Simulation summary

r2SCAN gives O6RhRu2 in Pnnm, #58 an average volume per atom of 10.4 A^3/atom.

r2SCAN predicts that Ag2FeMg in P4/nmm, #129 has a density ρ of 7.54 g cm⁻³, a decomposition energy (negative if stable) of 93 meV/atom, a cohesive energy E_c of 3.05 eV per atom and a N(E_F) of 0.41 per eV per atom.

r²SCAN+U gives FeMnO6RhSc in P3m1, #156 an average volume per atom of 10.9 A^3/atom.

HSE06 gives InLaS2 in I4_1/amd, #141 a computed E_g of 0.16 eV.

r²SCAN+rVV10 gives CuGaO6Sn2 in C2/m, #12 (nonmagnetic calculation) a density ρ of 6.50 g cm⁻³, a cohesive energy E_c of 4.85 eV per atom and a N(E_F) of 0.019 per eV per atom.

B3LYP gives MgN4Ta2 in Cc, #9 an average volume per atom of 12.6 A^3/atom.

r²SCANh gives beta-aluminum titanate a computed E_g of 4.44 eV.

r2SCAN gives GaN4ScZnZr in Pc, #7 a density ρ of 5.16 g cm⁻³, a decomposition energy (negative if stable) of 128 meV/atom and a cohesive energy E_c of 5.29 eV per atom.